{"compound": "pristine Co(0001)", "system": "surface Co atom (bonded to H and 9 Co, and to Si of the adsorbate; 0.1 Å above the adsorbate-free surface's top heavy atom; one of 6 alike) beside intact adsorbed trisilylamine, coverage 1.19 per nm²", "method": "PBEsol ΔSCF on r2SCAN+rVV10 geometries", "remark": "its lab check passed, but had no case like this; its calibration, in a metal, may not carry over; at best metastable, as a reacted form is lower; about the mean of a spin-split line", "Co 2p3/2 core-level binding energy relative to EF (calibrated against one experimental peak) [eV]": 778.36}
{"compound": "pristine Pt(111)", "system": "Co atom (in C11H10Co2O5; bonded to 4 C, and to 2 Pt of the surface) of the adsorbed product of the step CCTBA → CO* + C11H10Co2O5* (CCTBA dissociates at its Co-C bond), coverage 0.94 per nm²", "method": "PBEsol ΔSCF on r2SCAN+rVV10 geometries", "remark": "its lab check passed, but had no case like this; the program warned about the relaxation's electronic state; its calibration, in a metal, may not carry over; the product may have lower forms; less sure for a transition metal in a compound", "Co 2p3/2 core-level binding energy relative to EF (calibrated against one experimental peak) [eV]": 778.92}